formula, symmetry, method, average volume per atom [Å3/atom]
LiMgBN2, I-4m2, HSE06+D3, 12.3
CaNi2Si2, I4/mmm, r2SCAN+rVV10, 15.0